formula & space group & method & compression modulus [GPa] \\
\hline
Th$_{4}$OsCSb$_{2}$ & P$\bar{3}$m1 & r2SCAN & 100 \\
Cs2ZrTe3 & P21/c & r2SCAN & 15 \\
Na$_{4}$Ca$_{2}$N & P$\bar{3}$m1 & r2SCAN+rVV10 & 16 \\
Zr3B4S & R-3m & r2SCAN & 205 \\
IrPTe & Pca2$_{1}$ & r2SCAN & 164 \\
K2PdC2 & P-3m1 & r2SCAN & 38 \\
Be3P2 & Pmma & r2SCAN+rVV10 & 99 \\
Mn$_{17}$Fe$_{13}$O$_{40}$ & P$\bar{1}$ & r2SCAN+U & 168 \\